gas-phase ion-pair formation e⁻ + AlMe2(OtBu) → AlMe2⁺ + OtBu⁻ + e⁻ by r2SCAN-D4//ωB97X-D3(BJ) (remark: not checked against measurements) → reaction threshold energy from thermochemistry at 0 K 9.36 eV
gas-phase reaction Cr(vtms)(CO)5 → Cr(CO)5 + SiMe3(vinyl), vtms: vinyltrimethylsilane by ωB97M-V//PBE0-D3(BJ) (remark: this method missed its lab check) → bond dissociation energy at 298 K (as an enthalpy) 112.3 kJ/mol, ΔG$_{r}$ at 298 K and 1 bar 54 kJ/mol, ΔG$_{r}$ at 500 K and 1 bar 14 kJ/mol, ΔG$_{r}$ at 700 K and 1 bar -26 kJ/mol
the reaction Al(CH2CHCH2)(N(CH3)2)2* → Al(CH2CHCH2)(N(CH3)2)* + N(CH3)2* on Al/Rh-terminated RhAl(110) by optB88-vdW//rev-vdW-DF2 (remark: the same calculation in rev-vdW-DF2 missed its lab check) → forward barrier E$_{a}$,fwd, referenced to the adsorbed reactant 0.91 eV, transition-state energy relative to the gas-phase reactant -2.37 eV
O-deficient, Be-doped monoclinic HfO$_{2}$ (P21/c), 6.25% of cation sites holding Be and 3.12% of O sites empty for charge neutrality, no applied stress, one SQS realization with cell contents Hf$_{30}$Be$_{2}$O$_{62}$ by r2SCAN+rVV10 (remark: not checked against measurements) → total energy difference with respect to the polar Pca2_1 polymorph -50.2 meV per formula unit
SiCl$_{2}$OH adsorbed on Ru/Si-terminated CsCl-type RuSi(110) by rev-vdW-DF2 → shortest Si-Ru distance (adsorbate Si, surface Ru) 2.35 Å, shortest Cl-Ru distance (adsorbate Cl, surface Ru) 2.56 Å, O–H bond length in the adsorbate 0.97 Å, O–Si bond length in the adsorbate 1.65 Å, largest Si-Cl bond length inside the adsorbate 2.25 Å
Zr$_{3}$Al [Pm$\bar{3}$m, no. 221], 0.2 atomic percent excess aluminum by RPBE + dilute-defect thermodynamics (remark: the same calculation in r2SCAN missed its lab check on diffusion in compounds) → E$_{a}$,eff(V_Al, 300 °C), formation plus migration 4.79 eV, E$_{a}$,eff(V_Zr, 300 °C), formation plus migration 2.76 eV, E$_{a}$ = E$_{f}$ + E$_{m}$ for diffusion mediated by Al antisite-vacancy pairs at 300 °C, effective value 2.63 eV, E$_{a}$ = E$_{f}$ + E$_{m}$ for diffusion by the Al interstitial mechanism at 300 °C, effective value 3.19 eV, E$_{a}$ = E$_{f}$ + E$_{m}$ for diffusion by the Zr interstitial mechanism at 300 °C, effective value 4.95 eV
tetragonal (P42/nmc) HfO$_{2}$ doped with 6.25 at.% Ti (cation basis), epitaxially strained to the (111) plane of the polar phase at -3% biaxial strain, in its own lowest-energy orientation, single Hf$_{30}$Ti$_{2}$O$_{64}$ SQS by PBEsol (remark: not checked against measurements; the tetragonal cell is distorted, and is tetragonal only on average) → ε$_{∞}$ (mean) 5.09
Ir(EtCp)(cod) adsorbed on Ir(111) precovered with 7.4 O per nm², 1.61 nm² cell, cod: 1,5-cyclooctadiene by RPBE//rev-vdW-DF2 (remark: the same calculation in rev-vdW-DF2 missed its lab check on clean surfaces; includes a transfer of charge that depends on the cell, and is probably overstated; it binds differently on the clean surface) → coverage-induced change in adsorption energy from the clean surface (positive if weaker) 0.05 eV
gas-phase ion-pair dissociation e⁻ + TiCl(NH$_{2}$) → Ti(NH$_{2}$)⁺ + Cl⁻ + e⁻ by B2GP-PLYP-D3(BJ)//ωB97X-D3(BJ) (remark: not checked against measurements) → reaction threshold energy from thermochemistry at 0 K 7.81 eV
gas-phase reaction BBr3(thf) → BBr3 + THF, thf: tetrahydrofuran by a collision-limit estimate on r2SCAN-D4//PBE0-D3(BJ) (remark: not checked against measurements) → log10 of the upper-bound first-order rate constant (s⁻¹) in the high-pressure limit at 200 °C 10.9, log10 of the upper-bound first-order rate constant (s⁻¹) in the high-pressure limit at 300 °C 12.3
bare TiN(100) surface, reaction SiMe2(tBu)(NMe2) → C8H20NSi* + H* (by C-H scission, on the surface's metal atoms; SiMe2(tBu)(NMe2) = (tert-butyl)(dimethylamino)dimethylsilane), A = 1.16 nm², P = 10 Pa by transition-state theory on optB88-vdW//r2SCAN+rVV10 (remark: r2SCAN+rVV10 missed its lab check on sticking probabilities; with estimated vibrations) → Arrhenius E$_{a}$ of the reaction from the adsorbed state at 250 °C 1.67 eV, log10 of the forward rate constant from the adsorbed state (s⁻¹) at 250 °C -3.4, base-10 logarithm of the reverse rate coefficient in s⁻¹ at 250 °C 2.2, log10 of the reaction probability per impingement at T = 250 °C -13.8
the gas-phase ion-pair formation e⁻ + WF4Cl → WF4⁺ + Cl⁻ + e⁻ by PBE0-D3(BJ)//ωB97X-D3(BJ) (remark: not checked against measurements) → reaction threshold energy from thermochemistry at 0 K 8.68 eV